Computed values

[ωB97X-D3(BJ)] gaseous AlMe(dmae)⁻, singlet, anion of: (2-dimethylaminoethoxo)(methyl)aluminium: Al(center)–C(ligand) distance = 2.066 Å, interatomic distance d(Al-O) = 1.846 Å, interatomic distance d(Al-N) = 2.308 Å, ∠C–Al–N = 92 deg, ∠C–Al–O = 102 deg, ∠N–Al–O = 80 deg
[transition-state theory on ωB97M-V//r2SCAN+rVV10] methylated amorphous SiO2 (a model of SiOCH), with 2.8 Si-CH3 and 1.4 OH per nm², carrying the product of O-H* + Ru(cymene)(chd) → O-Ru(cymene)(chd·H)*, reaction Ru(cymene)(chd·H)* + H2 → Ru(chd·H)(H2)* + cymene (with further changes of bonds), in-plane cell area 1.45 nm², pressure of the gas 10 Pa (remark: not checked against measurements; a lower path may exist; one patch of a glass that a learned potential made; the slab may have a lower form; with estimated vibrations): log10 of the surface reaction rate constant relative to the adsorbed state, k in s⁻¹, T = 250 °C = -3.7
[r2SCAN+rVV10] XeF2 adsorbed on bare NiAl(110), coverage 1.08 per nm², reacted: split into Xe (unbound) and 2 × F (on Al), 2 Xe-F bonds opened: net Bader charge of the original adsorbate species = -1.91 e, adsorption-induced work function change = -0.02 eV
[LAK ΔSCF on r2SCAN geometries] a-InGaZnO₄ obtained at a quenching rate of 270 K ps⁻¹, Ga atom (neighbours O at 1.84, 1.86, 2.01 and 2.13 Å; H at 1.65 Å; nearest metal Zn at 3.00 Å; 1.65 Å from the defect) at an O vacancy holding two H (charge +2; as one H on metal and a hydroxyl; the missing O was bonded to 2 In, 1 Ga and 1 Zn; nearest metals Ga at 1.7 Å, Zn at 2.2 Å, In at 2.3 Å, In at 2.3 Å and In at 3.7 Å) (remark: not checked against measurements; a learned potential made the glass; without the cell's charged background, about 0.2 eV higher per unit of positive charge): ΔE_B(Ga 2p) with respect to the pristine-film Ga average = 0.67 eV